With DFT (r2SCAN), we obtain for tetragonal CaTiN2 (No. 141) a ρ_calc of 4.091 g/cm3, an average distance from each atom to its closest neighbor of 2.090 Å, a lattice parameter a of 4.569 Å, a c-axis lattice parameter of 9.018 Å and a mean distance between the calcium site and the 6 closest atoms of 2.360 Å.